Calculated properties

[PBE0-D3(BJ)] gas-phase reaction [W(OMe)5]2 → 2 W(OMe)5 (remark: not checked against measurements; a ground state's spin is unsure): dissociation enthalpy at 298 K = 145.1 kJ/mol, reaction entropy at 298 K and 1 bar = 258 J/(mol K)
[r2SCAN] Ti2ReB2 (P4/mbm), r2SCAN structure: mean Fermi velocity = 5.84 ×10⁵ m/s
[LAK on r2SCAN geometries] GaN (hexagonal, P63mc) with 2.78% Ge occupancy on the Ga site (1.2×10²¹ cm⁻³), periodic array of neutral dopants, at the undoped r2SCAN lattice, no spin-orbit coupling (remark: not checked against measurements): shift of the valence band edge on doping (aligned at the host's cores) = -0.044 eV, spectral weight kept by the valence band edge = 96 %, share of the valence band edge on Ge = 0.2 %, shift of the conduction band edge on doping (aligned at the host's cores) = -0.117 eV, spectral weight kept by the conduction band edge = 98 %, share of the conduction band edge on Ge = 2.4 %
[RPBE//r2SCAN+rVV10] Nb(110) with 3.3 F/nm² on the terrace, etch step *NbOF + *F → NbOF2(g) (the Nb is an adatom, and takes F from the terrace), 1.23 nm² cell (remark: not checked against measurements; the open-shell product is less sure): reaction energy (to the separated products) = 2.94 eV
[r2SCAN+rVV10] bare RuAl(110) surface, surface Ru atom (bonded to 6 Al and 4 Ru, and to O of the adsorbate; level with the adsorbate-free surface's top heavy atom) beside intact adsorbed HCOOH, coverage 1.00 per nm² (remark: at best metastable, as a reacted form is lower): shortest bond length Ru-Al = 2.52 Å, longest bond length Ru-Al = 2.68 Å, shortest bond length Ru-Ru = 2.90 Å, longest bond length Ru-Ru = 3.01 Å, bond length Ru-O (to the adsorbate) = 2.23 Å
[transition-state theory on RPBE//r2SCAN+rVV10] clean Si(001)-(2×1) apart from the reaction site, reaction SiH2* → SiH* + H* (decomposition of an adsorbed fragment; the group's H moves to a surface Si atom that is bonded to its site) bridging neighbouring atoms of two dimers in one row (Si and Si), 2.36 nm² cell (remark: r2SCAN+rVV10 missed its lab check on barriers; the reference surface relaxed to a lower form): log10 of the rate constant of crossing the barrier in s⁻¹ (400 °C) = 7.6, log10 of the rate constant of crossing the barrier in s⁻¹ (600 °C) = 8.9, log10 of the rate constant of crossing the barrier in s⁻¹ (800 °C) = 9.7, log10 of the rate constant of crossing the barrier in s⁻¹ (1000 °C) = 10.2
[rev-vdW-DF2] clean Cu(111), band of the antisymmetric C-H stretch of CH2 bonded to C and S (mixed with the antisymmetric C-H stretch of CH3 bonded to C; one mode per cell) at the reacting site after the step EtSH → SEt* + H* (EtSH dissociates at a bond to H), 0.9 nm² cell (remark: the product may have lower forms): mean length of the stretching bonds = 1.102 Å
[r2SCAN] Si dangling bond back-bonded to two Si and one O near the Al₂O₃/Si(001) interface, 0.6 Å into the Si from interface 1, the upper (001) face of Si against Al2O3, total charge 0, reaction: Si• + HF → Si-F + H (remark: one path at one site in one model; the released atom ends up bonded, not free; not checked against measurements): energy of the initial state relative to the neutral dangling bond alone and HF in the gas = -0.63 eV, energy of the final state relative to the neutral dangling bond alone and HF in the gas = -0.88 eV, reaction energy from separated reactants to separated products = 0.09 eV
[r2SCAN + transition-state theory with r2SCAN vibrations] calcium silicide (CaSi₂) (R3̄m, No. 166), V_CaV_Si (remark: this method missed its lab check on diffusion in compounds; uses lower magnetic states in which it wasn't relaxed): log10 of the defect's own diffusion coefficient in cm²/s at 300 °C (in the basal plane) = -7.2
[r2SCAN] low-density a-InGaZnO₄ model with ρ = 5.53 g·cm⁻³, O atom (bonded to 2 Ga and 1 Zn; 2.50 Å from the defect) at interstitial H (charge -1; as H on metal; nearest metals Ga at 1.5 Å, Ga at 2.5 Å, Ga at 2.6 Å, Zn at 3.2 Å and Ga at 3.4 Å) (remark: not checked against measurements; a learned potential made the glass; usually not the lowest form at this charge; includes a lasting rearrangement of the glass; without the cell's charged background, about 0.2 eV higher per unit of positive charge; with the core hole its sign may differ): initial-state O 1s binding-energy shift (relative to its element's mean in the defect-free film) = -0.20 eV, initial-state O 1s binding-energy shift (relative to the same atom without the defect) = -0.54 eV
[LDA on r2SCAN geometries] cadmium sulfide (CdS) (F4̄3m, No. 216), (111) CTB, a rotation twin (remark: not checked against measurements): fault energy = -2.3 mJ/m²
[PBE0-D3(BJ)//ωB97X-D3(BJ)] the gas-phase dissociation Ca(allyl)2 → Ca(allyl) + allyl (remark: not checked against measurements): bond dissociation energy at 0 K = 2.44 eV